With r2SCAN+rVV10 with HSE06 band edges, we obtain for F on Se's site in BaSb2Se4 (space group P21/c) (site 4e at 0.23 0.16 0.57) a (1+/1−) CTL above the VBM of 0.85 eV and a (1+/1−) CTL below the CBM of 0.80 eV.

Calculations on Mg incorporated on the Y sublattice (MgY) in strontium yttrium oxide (space group Fd-3m) with r2SCAN with HSE06 band edges yield a ZPL position for electron capture by a center of charge 0 of 4.11 eV, a Franck–Condon shift for electron capture at charge 0 of 1.25 eV, a mean phonon energy ħω for electron capture at q = 0 of 49 meV, a Huang–Rhys factor S (lower bound, electron capture, q = 0) of 25.5, a classical nonradiative multiphonon (NMP) barrier for electron capture in charge state 0 of 1.63 eV and a luminescence band maximum for radiative capture of an electron by the defect with charge 0 of 2.86 eV.

Calculations on a vacant Sn site (VSn) in In₄Sn₃O₁₂ (space group P1) (1a position (0.26, 0.08, 0.54), optimal growth conditions for forming this defect) with r2SCAN with HSE06 band edges (remark: further charges may be stable) yield a defect formation energy ΔHD,q (q = -2, EF = EV) of 10.87 eV, a defect formation energy ΔHD,q (q = -3, EF = EV) of 12.79 eV and a defect formation energy ΔHD,q (q = -4, EF = EV) of 14.71 eV.

With r2SCAN+rVV10 with HSE06 band edges, we obtain for Al incorporated on the Zr sublattice (AlZr) in Sc₃In₃ZrSe₈ (space group R-3m) (in the growth regime where the defect forms most readily) a defect formation energy ΔHD,q (q = 0, EF = EV) of 0.62 eV and a defect formation energy ΔHD,q (q = -1, EF = EV) of 0.62 eV.